First-principles data

Calculations on Ga₂NiZr(110) [I4mm, No. 107] (half a layer of Ni₂Ga₄ termination above Zr) with r2SCAN yield a surface energy of 1.7 J/m2.